Calculated properties

Within binary-encounter-Bethe (BEB) theory on G0W0 levels//ωB97X-D3(BJ), gaseous GaH2Et (name: ethyldihydridogallium) (remark: not checked against measurements) is found to have a total ionization cross section at an incident electron energy of 10 eV of 0.00221 Å², a total ionization cross section at an incident electron energy of 12 eV of 0.399 Å², a total ionization cross section at an incident electron energy of 15 eV of 1.51 Å², a total ionization cross section at an incident electron energy of 20 eV of 3.93 Å², a total ionization cross section at an incident electron energy of 30 eV of 7.19 Å² and a total ionization cross section at an incident electron energy of 50 eV of 9.71 Å².